double perovskite ReMnCa2O6
functional: PBE+U
magnetic moment per atom: 0.40 Bohr magnetons per atom

FeAg3Li2F8 (R-3m)
functional: DFT-r2SCAN
magnetic moment per atom: 0.36 Bohr magnetons per atom

RuIr2NbO8 (Cmm2)
functional: revPBE
magnetic moment per atom: 0.04 Bohr magnetons per atom

PtVHfSe6 (P3m1), (11-20) plane strained biaxially by +2%, remaining dimensions unchanged
functional: PBE+D3(BJ)
magnetic moment per atom: 0.14 Bohr magnetons per atom

Co6FeMn (P4/mmm)
functional: MS2
magnetic moment per atom: 1.94 Bohr magnetons per atom

V2WNbO8 (Cmm2), FM ordering
functional: DFT (LDA)
magnetic moment per atom: 0.17 Bohr magnetons per atom

NbRuBa2O6 (P4/mmm)
functional: LDA (VWN)
magnetic moment per atom: 0.07 Bohr magnetons per atom

Co3Ta (P3m1), pressure: 5 GPa
functional: DFT-PBEsol
remark: doubtful
magnetic moment per atom: 0.20 Bohr magnetons per atom